crystal & space group & case & theory & remark & result \\
\hline
HgF$_{2}$ & P4$_{2}$/mnm, #136 & (101) facet & band alignment in G0W0 (on r2SCAN's bands) & - & E$_{vac}$ − E$_{VBM}$ at the G0W0 level 9.54 eV; G0W0 electron affinity of the most stable surface 5.86 eV \\
K4MgSi2Se2 & P-42m & (001) surface & band alignment in G0W0 (on r2SCAN's bands) & from the mean of two faces 0.3 eV apart & E$_{vac}$ − E$_{VBM}$ at the G0W0 level 2.29 eV; G0W0 electron affinity of the most stable surface 0.47 eV \\
NbVO$_{5}$ & P4/n, #85 & (001) facet & band alignment in G0W0 (on r2SCAN's bands) & - & E$_{vac}$ − E$_{VBM}$ at the G0W0 level 9.84 eV; G0W0 electron affinity of the most stable surface 6.21 eV \\
RbB$_{5}$C & P4/m, #83 & (221) facet & band alignment in G0W0 (on r2SCAN's bands) & - & E$_{vac}$ − E$_{VBM}$ at the G0W0 level 4.42 eV; G0W0 electron affinity of the most stable surface 2.19 eV \\
ZrWMoO$_{8}$ & P2$_{1}$, #4 & (001) facet & band alignment in G0W0 (on r2SCAN's bands) & - & E$_{vac}$ − E$_{VBM}$ at the G0W0 level 9.86 eV; G0W0 electron affinity of the most stable surface 6.68 eV \\
Cs4AuI3 & P4/mmm & (110) surface, against: Si & band alignment in G0W0 (on r2SCAN's bands) & - & E$_{vac}$ − E$_{VBM}$ at the G0W0 level 6.14 eV; E$_{vac}$ − E$_{CBM}$ (G_0W_0) 1.35 eV; ΔE$_{c}$ relative to Si (G₀W₀, lowest-energy surface) 3.27 eV; VBO relative to Si (G_0W_0, lowest-energy facet, positive for a VBM below that of Si) 0.21 eV; lower of the G0W0 electron and hole injection barriers from silicon 0.21 eV \\
Cs$_{6}$ZnAs$_{2}$Se & R$\bar{3}$m, #166 & (0001) facet & band alignment in G0W0 (on r2SCAN's bands) & - & E$_{vac}$ − E$_{VBM}$ at the G0W0 level 3.01 eV; G0W0 electron affinity of the most stable surface 1.01 eV \\
GaSbO$_{4}$ & P$\bar{4}$2$_{1}$m, #113 & (110) facet & band alignment in G0W0 (on r2SCAN's bands) & - & E$_{vac}$ − E$_{VBM}$ at the G0W0 level 9.68 eV; G0W0 electron affinity of the most stable surface 5.99 eV \\